GGA-PBE predicts that GaSn₃ (space group Fm-3m, cubic) has a D(E) averaged from about 0.2 eV below to about 0.2 eV above EF of 0.675 states/eV per atom.